Computed values

According to HSE06, CaPbSn2TeS3 (C2/m) (remark: doubtful: it includes the strain energy of another functional's geometry) has an E_mix (ref. CaPbSn2Te4 and CaPbSn2S4, both Imma) of 80.31 meV/atom.